Simulation summary

Formula & Space group & System & Method & Remark & Substitution energy [eV] \\
\hline
15R-ZnS & R3m & As on the S site (site 1 of 5), 1 in 15 & r2SCAN & - & 2.79 \\
Ta2Mo2SSe7 & Pm & Bi substituting for Se (site 4 of 7), 1 in 14 & HSE06+D3(BJ) & - & 1.93 \\
Y8Te & P-62m & Bi on the Y site (12-fold site), 1 in 24 & PET-OMat-S (machine-learned potential) & - & -0.77 \\
RhCo2Ni3Al6 & Amm2 & Ga on the Co site (site 2 of 2), 1 in 4 & SevenNet-0 (machine-learned potential) & - & 1.61 \\
KHBrI & Pm & Cl on the I site, 1 in 8 & r2SCAN+D4 & doubtful: it includes the strain energy of another functional's geometry & -0.76 \\
Ag3PSe4 & Pmn21 & Au on the Ag site (site 2 of 2), 1 in 12 & HSE06 & doubtful: this method may have relaxed the cell to another structure than the given one & 0.36 \\
6R-TaS2 & R3m & Mo on the Ta site (site 1 of 2), 1 in 8 & PET-OMat-S (machine-learned potential) & doubtful: it includes the strain energy of another functional's geometry & 1.33 \\
mullite-type Bi2Al4O9 & - & Zr on the Bi site, 1 in 4 & PBEsol & doubtful: the cell isn't fully relaxed & -2.99 \\
ScCoBN & P4/nmm & Bi on the Sc site, 1 in 8 & r2SCAN & - & 7.02 \\
Cu2CdGeS4 & I-42m & Si substituting for Ge, 1 in 4 & SG4 & - & -0.84 \\
B2 CoGa & Pm-3m & As on the Ga site, 1 in 16 & PBEsol & - & 0.96 \\
SrMgPdZn & R3m & K substituting for Sr, 1 in 13 & rev-vdW-DF2 & doubtful: it includes the strain energy of another functional's geometry & 1.14 \\